PBEsol run on TiO₂ (anatase, 16 f.u.) with Ti partially replaced by 1 Al and 1 P, most stable of the configurations tested, unstressed, P1 space group, axes in the ideal anatase setting with a ≤ b (remark: the same calculation in r2SCAN+rVV10 missed its lab check; the cell is polar, so this may be a frozen ferroelectric's response) finished: Δε_soft/ε_ion along a = 0.16, c-axis soft-mode contribution normalized to the c-axis ionic dielectric constant = 0.27